We ran r2SCAN on an interstitial W atom in ordered Hf0.5Zr0.5O2 in Cmmm, no. 65 (remark: this charge state isn't settled) and found that its distance between W and its nearest neighbor O in the +4 charge state is 2.02 Å and its distance between W and its nearest neighbor O in the +3 charge state is 2.06 Å.